Calculated properties

When the gas-phase reaction Rh(CH2CHCH2)3 → Rh(CH2CHCH2)2 + CH2CHCH2 is calculated with RPBE//PBE0-D3(BJ) (remark: not checked against measurements), the enthalpy of reaction at 298 K is 158.2 kJ/mol. We ran ωB97M(2)//PBE0-D3(BJ) on the gas-phase reaction AsH2(tBu) → As(tBu) + H2 (remark: not checked against measurements) and found that its enthalpy of reaction at 298 K is 169.3 kJ/mol. We ran ωB97M(2)//PBE0-D3(BJ) on the gas-phase reaction InH2Et → InH3 + C2H4 (remark: not checked against measurements) and found that its enthalpy of reaction at 298 K is 100.8 kJ/mol. We ran PBE0-D3(BJ)//ωB97X-D3(BJ) on the gas-phase ligand exchange Al(N(CH3)2)3 + AlH3 → AlH(N(CH3)2)2 + AlH2(N(CH3)2) (remark: not checked against measurements) and found that its ΔH_rxn at 298 K is -24.4 kJ/mol. We ran ωB97M(2)//PBE0-D3(BJ) on the gas-phase reaction AlH2(NiPr2) → AlH + HNiPr2 (remark: not checked against measurements) and found that its enthalpy of reaction at 298 K is 199.6 kJ/mol. We ran RPBE//PBE0-D3(BJ) on the gas-phase reaction Al(EtCp) → AlH + cyclo[C(CHCH3)CHCHCHCH] (remark: not checked against measurements) and found that its enthalpy of reaction at 298 K is 248.2 kJ/mol. We ran ωB97M-V//ωB97X-D3(BJ) on the gas-phase reaction HfCpCl3 + Si(O)(OSiH3)2 → Hf(OSi(OSiH3)2(cyclo[CHCHCHCHCH]))Cl3 (second reactant: a molecular model of a silanone, which is an Si=O; surface modeled: silica) (remark: not checked against measurements; the new group bends back onto the metal, which a surface may not allow) and found that its ΔH_rxn at 298 K is -224.9 kJ/mol, its reaction free energy ΔG at 100 °C and 1 bar is -150.0 kJ/mol, its reaction free energy ΔG at 200 °C and 1 bar is -129.2 kJ/mol, its reaction free energy ΔG at 300 °C and 1 bar is -108.4 kJ/mol and its reaction free energy ΔG at 400 °C and 1 bar is -87.7 kJ/mol. When the gas-phase reaction NHNH → NHN + H is calculated with r2SCAN+rVV10//PBE0-D3(BJ) (remark: not checked against measurements), the enthalpy of reaction at 298 K is 243.4 kJ/mol.